Ga₃BN₂Sb₂ (Pm, no. 6); GGA-PBEsol; E_form: -0.1 eV per atom
MoW₃Nb (Fmm2, no. 42), uniaxial strain ∥ [010]: +2%; r²SCAN; longest Mo bond length in the first coordination shell: 2.793 Å; mean strain normal to the load axis: -0.600 %